Computed values

1. tungsten (W) (Im3̄m, cubic), Y substituting for W at a ⟨100⟩ edge dislocation, b = ⟨100⟩, ξ ∥ ⟨011⟩, (011) glide plane, defect repeated periodically every 8.9 Å along the line: DFT-PBEsol dNN(Y) at the dislocation core 2.61 Å, Loewdin partial charge of the yttrium atom at the dislocation core -0.14 e, distance r from the core center, most stable site 1.3 Å, Voronoi excess volume of its most favourable core site before segregation 24.5 %
2. interstitial Y atom in a-SiO₂ with an OH:Si ratio of 1:6, total cell charge +2, mean over cells of the lowest-energy site: DFT-r2SCAN (remark: this method missed its lab check; the glass is a bond-switching model) separation of the yttrium atom from its closest neighbor 2.27 Å